{"formula": "SrGaTaO5", "sg": "C2/c, monoclinic", "case": "iron substituting for tantalum (Fe_Ta)", "xc": "r2SCAN with HSE06 band edges", "classical electron capture barrier ΔEb (initial charge -1) [eV]": 0.56}
{"formula": "SnTa2O6", "sg": "C2/c", "case": "interstitial Ta", "xc": "r2SCAN with HSE06 band edges", "crossing-point barrier for nonradiative multiphonon hole capture by the center in charge state +4 [eV]": 0.58}
{"formula": "ordered Hf0.875Zr0.125O2", "sg": "P1, triclinic", "case": "niobium substituting for hafnium (Nb_Hf), crystallographic site 1a located at 0.02, 0.02, 0.5", "xc": "r2SCAN with HSE06 band edges", "crossing-point barrier for nonradiative multiphonon hole capture by the center in charge state 0 [eV]": 2.54}
{"formula": "Pb2ZrTiO6", "sg": "P4mm", "case": "Nb on Zr's site", "xc": "r2SCAN with HSE06 band edges", "remark": "further charges may be stable", "crossing-point barrier for nonradiative multiphonon hole capture by the center in charge state 0 [eV]": 1.93}